First-principles data

Cr3SeI4Cl3 (space group P3m1) was studied in HSE06 hybrid DFT, where its calculated E_g^dir equals 1.95 eV and its calculated band gap including spin-orbit coupling equals 1.51 eV.
ZrO(SO4) (space group Pnma) was studied in r2SCAN meta-GGA, where its hole effective mass along the b axis equals 0.64 m_0.
Within r2SCAN meta-GGA, Mg3AgGa4 (space group Immm) is found to have a calculated band gap E_g of 0.00 eV.
Within r2SCAN meta-GGA, Ni3TeSe (space group P21/m) is found to have an average volume of nickel atoms by Bader partitioning of 11.6 Å^3, an average volume of tellurium atoms by Bader partitioning of 25.1 Å^3 and an average volume of selenium atoms by Bader partitioning of 19.9 Å^3.
Within r2SCAN+rVV10, C10H6O4 (space group Fdd2) is found to have an energy above hull (E_hull) of 351 meV per atom, a cohesive energy of 5.36 eV/atom and a calculated density of 1.63 g/cm³.
Within r2SCAN meta-GGA, Cu3Sn4O12 (space group Im-3) is found to have a μ_0M_s of 0.053 T and a spin polarization ratio at the Fermi level of 100 %.
Ca2Cu4InSn3 (space group P-4m2) was studied in r2SCAN meta-GGA, where its per-atom electron population of the occupied Sn(5s) states equals 1.6, its tin 5s band centre (filled states only, Fermi level at zero) equals -7.58 eV, its per-atom electron population of the occupied Sn(5p) states equals 3.5 and its tin 5p band centre (filled states only, Fermi level at zero) equals -2.71 eV.
Within r2SCAN meta-GGA, Li5ReN4 (space group Pmmn) is found to have an effective mass of electrons of 2.00 m_0.
Within r2SCAN meta-GGA, Sr2AuIn6 (space group P-3m1) is found to have an elastic constant C11 of 63.4 GPa, an elastic constant C12 of 34.0 GPa, an elastic constant C13 of 39.3 GPa, an elastic constant C33 of 68.1 GPa, an elastic constant C44 of 18.7 GPa and an elastic constant C14 of -2.6 GPa.
La2Rh (space group Cmcm) was studied in r2SCAN meta-GGA, where its absorptive part of the interband relative permittivity at 3 eV equals 13 and its absorptive part of the interband relative permittivity at 5 eV equals 7.7.
Within r2SCAN meta-GGA, Sr3Pt7In2 (space group R-3m) is found to have a Pt–In nearest-neighbor distance of 2.71 Å, a nearest-neighbour spacing d(Pt–Pt) of 2.74 Å, a Sr–Pt nearest-neighbor distance of 3.23 Å and a Sr–In nearest-neighbor distance of 3.29 Å.
Within r2SCAN meta-GGA, CaMgAgSn2 (space group I-4m2) is found to have a G-modulus of 23.1 GPa, an E of 60.3 GPa, a Poisson's coefficient ν of 0.30, a calculated density of 5.38 g/cm³, a bulk modulus under hydrostatic loading of 50.9 GPa and an A_U of 0.42.
SrNiPt (space group P63/mmc) was studied in r2SCAN meta-GGA, where its ΔH_f equals -0.51 eV/atom.
Within r2SCAN+rVV10, C26H30O19 (space group C2) is found to have an effective mass of electrons of 38.00 m_0.
Within r2SCAN meta-GGA, Ta4Ru5Al (space group P4/mmm) is found to have a normalized volume derivative of the magnetic moment, (V/M)(dM/dV) of -1.06 and a bulk modulus under hydrostatic loading of 257 GPa.
Within r2SCAN meta-GGA, NiTeSe2 (space group R-3m) is found to have a volume-specific absorption cross-section σ_abs/V of a small sphere in H₂O (400–700 nm) of 26 μm²/μm³ and a volume-specific absorption cross-section σ_abs/V of a small sphere in H₂O (700–1350 nm) of 5.0 μm²/μm³.